DFT results

When trigonal Fe3Co4Ni3 (P3m1, No. 156) is calculated with MACE-MPA-0 (machine-learned potential), the min. optical phonon freq. at Γ (imag. as negative) is 37.61 cm⁻¹. We ran PBEsol on tetragonal LaCrRh6 (P4/mmm, No. 123) and found that its min. optical phonon freq. at Γ (imag. as negative) is 75.74 cm⁻¹. When rhombohedral Li3CuCl4 (R3m, No. 160) is calculated with PET-MAD-S 1.6+D3(BJ) (machine-learned potential), the min. optical phonon freq. at Γ (imag. as negative) is 36.74 cm⁻¹. We ran PBEsol on trigonal Al3As2Sb (P-3m1, No. 164) and found that its min. optical phonon freq. at Γ (imag. as negative) is 68.86 cm⁻¹. We ran r2SCAN on orthorhombic UH2O4 (Cmce, No. 64) (+2% isotropic strain within the (100) plane) and found that its min. optical phonon freq. at Γ (imag. as negative) is 50.46 cm⁻¹, its mean electronic dielectric constant ε_∞ is 3.707 and its direction-averaged n(0) is 1.925. When unstrained UH2O4 (β, Pbca) is measured, the refractive index is 1.745 (at 589 nm, middle principal value). We ran rev-vdW-DF2 on monoclinic CoAsO4 (C2/m, No. 12) and found that its min. optical phonon freq. at Γ (imag. as negative) is 221.0 cm⁻¹. When CoW3 (Fm-3m) is calculated with PBEsol, the min. optical phonon freq. at Γ (imag. as negative) is 134.2 cm⁻¹. When monoclinic CsTlIn2ICl3 (Pm, No. 6) is calculated with PBEsol, the min. optical phonon freq. at Γ (imag. as negative) is 20.56 cm⁻¹, the mean electronic dielectric constant ε_∞ is 4.428 and the direction-averaged n(0) is 2.104. When cubic TaRhNi4 (F-43m, No. 216) is calculated with PBEsol, the min. optical phonon freq. at Γ (imag. as negative) is 114.6 cm⁻¹. When rhombohedral W4Mo3 (R-3m, No. 166) is calculated with PBEsol, the min. optical phonon freq. at Γ (imag. as negative) is 136.7 cm⁻¹. When trigonal Ba2PbScTi2O9 (P-3m1, No. 164) is calculated with LDA, the min. optical phonon freq. at Γ (imag. as negative) is -56.39 cm⁻¹. When orthorhombic TiVCu (Cmmm, No. 65) is calculated with r2SCAN, the min. optical phonon freq. at Γ (imag. as negative) is 101.5 cm⁻¹. We ran HSE06+D3(BJ) on monoclinic C2N2O6S2 (C2/c, No. 15) (at 6 GPa) and found that its min. optical phonon freq. at Γ (imag. as negative) is 81.94 cm⁻¹. We ran PET-OMat-S (machine-learned potential) on orthorhombic MnFe2Al3 (Cmmm, No. 65) and found that its min. optical phonon freq. at Γ (imag. as negative) is -61.54 cm⁻¹. We ran PET-OMat-S (machine-learned potential) on tetragonal Rh3Co5 (I-4m2, No. 119) and found that its min. optical phonon freq. at Γ (imag. as negative) is 124.5 cm⁻¹. We ran PET-OMat-S (machine-learned potential) on monoclinic Pt3NiGe4 (Pm, No. 6) and found that its min. optical phonon freq. at Γ (imag. as negative) is 53.06 cm⁻¹. When orthorhombic Mg5Ni6Al (Immm, No. 71) is calculated with EAM (force field), the min. optical phonon freq. at Γ (imag. as negative) is -81.11 cm⁻¹. We ran SevenNet-0 (machine-learned potential) on tetragonal Ni4Au5 (I4/mmm, No. 139) (remark: doubtful: it relaxed to a cell whose proportions differ from the given one's by over 8%) and found that its min. optical phonon freq. at Γ (imag. as negative) is 34.76 cm⁻¹. When cubic VMnFeSn (F-43m, No. 216) is calculated with MACE-MPA-0 (machine-learned potential), the min. optical phonon freq. at Γ (imag. as negative) is 171.3 cm⁻¹. We ran PET-OMat-S (machine-learned potential) on tetragonal YHg2Ga2 (I4/mmm, No. 139) and found that its min. optical phonon freq. at Γ (imag. as negative) is -31.24 cm⁻¹. When Y2CoNi4Sn3 (P-4m2) is calculated with PET-OMat-S (machine-learned potential), the min. optical phonon freq. at Γ (imag. as negative) is 37.70 cm⁻¹. When monoclinic Li8Cu (C2/m, No. 12) is calculated with PET-OMat-S (machine-learned potential), the min. optical phonon freq. at Γ (imag. as negative) is 66.88 cm⁻¹. When rhombohedral Y3HfZn2Al6 (R3m, No. 160) is calculated with PET-OMat-S (machine-learned potential), the min. optical phonon freq. at Γ (imag. as negative) is 88.79 cm⁻¹. When orthorhombic HfZrO2Se2 (Pmm2, No. 25) (at 2 GPa) is calculated with PBEsol, the min. optical phonon freq. at Γ (imag. as negative) is 28.10 cm⁻¹. We ran PET-MAD-S 1.6 (machine-learned potential) on trigonal NaCaInF6 (P3, No. 143) and found that its min. optical phonon freq. at Γ (imag. as negative) is 72.67 cm⁻¹. When monoclinic NiVO4 (P2/c, No. 13) is calculated with SevenNet-l3i5 (machine-learned potential), the min. optical phonon freq. at Γ (imag. as negative) is 101.5 cm⁻¹. We ran MACE-MPA-0+D3(BJ) (machine-learned potential) on monoclinic InPTe (C2/m, No. 12) and found that its min. optical phonon freq. at Γ (imag. as negative) is 45.14 cm⁻¹. We ran PBEsol on tetragonal MnRh5Cu2 (I4/mmm, No. 139) and found that its min. optical phonon freq. at Γ (imag. as negative) is 129.6 cm⁻¹. When hexagonal V4C2InSn (P-6m2, No. 187) is calculated with PBEsol, the min. optical phonon freq. at Γ (imag. as negative) is 72.32 cm⁻¹. We ran PBEsol on ZnFe2Se4 (C2/m) and found that its min. optical phonon freq. at Γ (imag. as negative) is 74.07 cm⁻¹. We ran HSE06 on orthorhombic La2AgAuIn4 (Amm2, No. 38) and found that its min. optical phonon freq. at Γ (imag. as negative) is 50.88 cm⁻¹. When tetragonal Nb2MoGa2 (P4/mbm, No. 127) is calculated with PET-OMAD-S (machine-learned potential), the min. optical phonon freq. at Γ (imag. as negative) is 79.06 cm⁻¹.